Simulation summary

Al2GaBAs4 (P-42m) (+2.4% biaxial strain in the (001) plane, other dimensions held) was studied in MACE-MPA-0 (machine-learned potential), where its energy relative to the unstrained structure equals 12.20 meV/atom and its mean in-plane normal stress in the tension-positive convention equals 3.695 GPa. Within PBEsol, GaAlAsSb (R3m, no. 160) (+2% uniaxial deformation along [0001]) is found to have an energy relative to the unstrained structure of 3.355 meV/atom and an axial stress under uniaxial loading (tensile positive) of 2.139 GPa. Within PET-OMat-S (machine-learned potential), WMoAsP (Pmm2) (+1.5% uniaxial strain along [010]) is found to have an energy relative to the unstrained structure of 3.446 meV/atom and an axial stress under uniaxial loading (tensile positive) of 4.255 GPa. 1T-nickel ditelluride (-3% uniaxial deformation along [0001]) was studied in r2SCAN+rVV10 (remark: doubtful), where its energy relative to the unstrained structure equals 3.814 meV/atom. Within PBE, orthorhombic MgSiN2 (Pna21) (+2% uniaxial strain along [100], other dimensions held) is found to have an energy relative to the unstrained structure of 3.963 meV/atom and an axial stress under uniaxial loading (tensile positive) of 5.984 GPa. Within PBE+D3, low quartz (silica) (-2.4% uniaxial deformation along [0001]) is found to have an energy relative to the unstrained structure of 2.483 meV/atom and an axial stress under uniaxial loading (tensile positive) of -2.499 GPa. MnGeS₂ (C2/m, no. 12) (-1.5% (001) biaxial strain) was studied in MACE-MPA-0 (machine-learned potential), where its energy relative to the unstrained structure equals 1.870 meV/atom and its mean in-plane normal stress in the tension-positive convention equals -1.066 GPa. LaTaO4 (Cmc21) (+3% biaxial strain in the (001) plane, other dimensions held) was studied in PBE, where its energy relative to the unstrained structure equals 20.21 meV/atom and its mean in-plane normal stress in the tension-positive convention equals 7.386 GPa.